At the r2SCAN meta-GGA level, a (112)-oriented tetragonal BaCdTl3 surface (#107) shows an adsorption energy of whole H2 in r2SCAN of -0.08 eV.